{"compound": "AlGaIn2O6", "space_group": "No. 187", "system": "+1.6% uniaxial strain along [0001], other dimensions held", "method": "PBEsol+D3(BJ)", "computed band-gap energy [eV]": 1.35}
{"compound": "GeBiSbTe4", "space_group": "I-4m2", "method": "r2SCAN+rVV10", "computed band-gap energy [eV]": 0.00, "measured": "GeBiSbTe4 (trigonal, R-3m): band gap 0.2 eV"}
{"compound": "molybdenum(VI) oxide (MoO3)", "system": "ultrathin sheet, +1% uniaxial strain in its plane, at right angles to a shortest lattice vector", "method": "HSE03", "computed band-gap energy [eV]": 3.09}
{"compound": "Si2C3", "space_group": "No. 119", "system": "+1.2% uniaxial strain along [001]", "method": "r²SCAN", "computed band-gap energy [eV]": 1.43}
{"compound": "Li2CsSb", "space_group": "No. 225", "method": "GW (G₀W₀@LDA)", "computed band-gap energy [eV]": 1.25}
{"compound": "CSi3", "space_group": "No. 51", "method": "GGA-PBE", "computed band-gap energy [eV]": 0.00}
{"compound": "LaSbIn2O6", "space_group": "No. 164", "method": "GGA-PBEsol", "computed band-gap energy [eV]": 0.79}
{"compound": "Mo2W", "space_group": "No. 164", "system": "+1% biaxial strain in the (0001) plane", "method": "optB88-vdW", "computed band-gap energy [eV]": 0.00}
{"compound": "Ag2AuCo", "space_group": "No. 25", "system": "on the lattice of IrAuAg2", "method": "DFT-LDA", "computed band-gap energy [eV]": 0.00}
{"compound": "Al2MnMoHf2", "space_group": "No. 38", "system": "+1% biaxial strain in the (010) plane", "method": "GGA-PBE", "computed band-gap energy [eV]": 0.00}
{"compound": "MgCdSSe", "space_group": "No. 156", "method": "GGA-PBE", "computed band-gap energy [eV]": 1.31}
{"compound": "Li7SbO6", "space_group": "R3", "method": "r²SCAN", "computed band-gap energy [eV]": 4.15}